clean Ir(111), surface Ir atom (bonded to 9 Ir, and to O of the adsorbate; 0.1 Å above the adsorbate-free surface's top heavy atom) beside intact adsorbed SiMe3(OMe), coverage 0.98 per nm² | r2SCAN on r2SCAN+rVV10 geometries | ground-state QTAIM charge of Ir: 0.09 e | atoms-in-molecules (AIM) charge on Ir with the core vacancy present and its charge counted: -0.07 e